DFT results

## Ca2 N3 Nb1 (Cmc21, No. 36)
r²SCAN results
calculated least direct gap: 3.15 eV

## Ni2 Ru1 Sc6 (Immm, No. 71)
r²SCAN results
mean Bader basin volume (Sc): 13.7 Å³
mean Bader basin volume (Ni): 23.2 Å³
mean Bader basin volume (Ru): 36.1 Å³

## C16H11Cl2NOS (P-1)
r2SCAN+rVV10 shifted to the HSE06 gap results
onset of direct absorption at 1 per μm: 3.72 eV
calculated onset above band gap: 0.04 eV
onset of direct absorption at 10 per μm: 4.36 eV
direct absorption at 589 nm: 0.00 per μm
efficiency of an ideal solar cell 0.5 μm thick by direct absorption: 0.4 %

## CaNiCuZn (R3m)
r²SCAN results
permittivity at 633 nm (ε1): -7.9
permittivity at 633 nm (ε2): 12